{"formula": "Sc3Au2Zn2Sn2", "sg": "No. 8", "xc": "vdW-DF3-opt2", "formation energy [eV per atom]": -0.6}
{"formula": "Y3TaS7", "sg": "No. 63", "xc": "HSE06", "remark": "doubtful: it includes the strain energy of another functional's geometry", "formation energy [eV per atom]": -1.8}
{"formula": "Sr2InBi5", "sg": "I4/mmm", "case": "started as Fmmm", "xc": "r2SCAN+SOC", "formation energy [eV per atom]": -0.5}
{"formula": "TaNb5C6", "sg": "R32", "xc": "r2SCAN", "remark": "doubtful: the cells may differ in a second way, such as a distortion that only some of them made, so their differences needn't come from the stated change", "formation energy [eV per atom]": -0.6}
{"formula": "Ta2CoNiSi4", "sg": "No. 6", "xc": "RPA@r2SCAN", "formation energy [eV per atom]": -0.3}
{"formula": "Mn2Al5Ga", "sg": "Pbam", "xc": "PET-OMat-S (machine-learned potential)", "remark": "not the ground state", "formation energy [eV per atom]": -0.2}
{"formula": "In3Ga3Al4P6As4", "sg": "No. 8", "xc": "PET-OMat-S (machine-learned potential)", "formation energy [eV per atom]": -0.4}
{"formula": "Sn3Ge4Si3", "sg": "No. 44", "xc": "SevenNet-0 (machine-learned potential)", "formation energy [eV per atom]": 0.1}
{"formula": "KZn4As3", "sg": "No. 123", "xc": "MACE-MPA-0 (machine-learned potential)", "formation energy [eV per atom]": -0.3}
{"formula": "Mg4Ta2Pd3Pt3", "sg": "No. 123", "xc": "optPBE-vdW", "formation energy [eV per atom]": -0.7}
{"formula": "Ti2Co3Cu", "sg": "R-3m", "xc": "PET-OMat-S (machine-learned potential)", "formation energy [eV per atom]": -0.2}
{"formula": "TiFe2Al", "sg": "P4/mmm", "xc": "r2SCAN", "formation energy [eV per atom]": -0.2}
{"formula": "Mo6SnGa", "sg": "P4/mmm", "xc": "HSE06", "formation energy [eV per atom]": 0.2}
{"formula": "CSe2", "sg": "No. 64", "xc": "r2SCAN+D3(BJ)", "formation energy [eV per atom]": 0.7}
{"formula": "Mg6RuS6O2", "sg": "No. 139", "xc": "TM", "formation energy [eV per atom]": -1.4}
{"formula": "Li2Ge2S3", "sg": "No. 12", "xc": "HSE06", "formation energy [eV per atom]": -0.7}
{"formula": "MnCo2Zn", "sg": "No. 225", "xc": "PET-OMat-S (machine-learned potential)", "formation energy [eV per atom]": 0.0}
{"formula": "Hf2CN", "sg": "No. 25", "xc": "revTPSS", "remark": "doubtful: it includes the strain energy of another functional's geometry", "formation energy [eV per atom]": -1.6}
{"formula": "WSbBi", "sg": "C2/m", "xc": "TM", "remark": "doubtful: it includes the strain energy of another functional's geometry", "formation energy [eV per atom]": 0.2}
{"formula": "TlAsP2Te6", "sg": "No. 4", "xc": "LDA", "remark": "doubtful: it includes the strain energy of another functional's geometry", "formation energy [eV per atom]": 0.1}
{"formula": "V2Fe", "sg": "No. 164", "xc": "RPA@PBEsol", "remark": "doubtful: it includes the strain energy of another functional's geometry", "formation energy [eV per atom]": -0.1}
{"formula": "HgGeH6", "sg": "No. 225", "xc": "PBEsol", "formation energy [eV per atom]": 0.3}
{"formula": "AlB7P6As2", "sg": "No. 156", "xc": "MACE-MPA-0 (machine-learned potential)", "formation energy [eV per atom]": -0.2}
{"formula": "Sr3CuMoO6", "sg": "No. 15", "xc": "PBEsol", "formation energy [eV per atom]": -2.3}
{"formula": "SnSi7C2Ge6", "sg": "R3m", "xc": "PET-OMat-S (machine-learned potential)", "formation energy [eV per atom]": 0.2}
{"formula": "Zr3Ta2AlC2", "sg": "P3m1", "xc": "SCAN", "remark": "doubtful: it includes the strain energy of another functional's geometry", "formation energy [eV per atom]": -0.5}
{"formula": "Ba2BiPO6", "sg": "No. 225", "xc": "MACE-MPA-0 (machine-learned potential)", "formation energy [eV per atom]": -2.2}
{"formula": "PdNi3Au3In3", "sg": "No. 156", "xc": "PBEsol", "formation energy [eV per atom]": -0.1}
{"formula": "VAu", "sg": "No. 166", "xc": "r2SCAN", "formation energy [eV per atom]": 0.2}
{"formula": "Hf4SnC3", "sg": "No. 194", "xc": "WC", "remark": "doubtful: it includes the strain energy of another functional's geometry", "formation energy [eV per atom]": -1.0}
{"formula": "Ca2MgNi4Al3", "sg": "No. 115", "xc": "MACE-MPA-0 (machine-learned potential)", "formation energy [eV per atom]": -0.4}
{"formula": "Pb7S3Se3Te", "sg": "No. 160", "xc": "PBEsol", "formation energy [eV per atom]": -0.5}